Calculated properties

tetragonal Al2CS (space group I-42d), (1 1 0) face, thickness t = 5.3 Å
functional: r²SCAN
ionisation energy: 5.3 eV

trigonal Pt3Pd3Ge2Si (space group P3), neutral Pt vacancy, relative to the pure elements, supercell of 27 atoms
functional: optB88-vdW
remark: doubtful: it includes the strain energy of another functional's geometry
formation enthalpy: 0.3 eV

triclinic GeSi3C3Sn (space group P1), P dopant on a C site (site 6 of 6), 1/12 substitution
functional: PET-MAD-S 1.6 (machine-learned potential)
substitutional energy: -0.1 eV

tetragonal La5NS4 (space group I4/mmm), (1 1 0) face, thickness t = 11.5 Å
functional: r²SCAN
mean nearest-neighbor separation: 2.699 angstrom
slab thickness between the outermost nuclei: 8.992 angstrom
min. internuclear distance: 2.320 angstrom

cubic TaRuCu4 (space group F-43m)
functional: HSE
density of states within about 0.4 eV of the Fermi energy: 0.436 states/eV per atom

VWRu (space group P4/nmm), (100) surface, 6.1 Å film
functional: PBEsol+DMFT
largest lasting magnetic moment of any d shell in the paramagnetic regime: 0.334 Bohr magnetons
maximum instantaneous local moment of a d shell: 1.900 Bohr magnetons
quasiparticle mass enhancement 1/Z: 1.174

monoclinic Pb6S2SeTe3 (space group C2/m)
functional: r²SCAN
remark: doubtful
orientationally averaged effective hole mass (harmonic average): 0.135 m_0

MgHgZn2S4 (space group R3m), Cl substituting for S (next to 1 Hg and 3 Mg), 1 in 16
functional: r²SCAN
unit cell dimension a: 3.945 angstrom
c: 39.93 angstrom
average nearest-neighbor distance at the 4-coordinate dopant site: 2.784 angstrom
ΔV/V (per-atom volumes): 2.667 %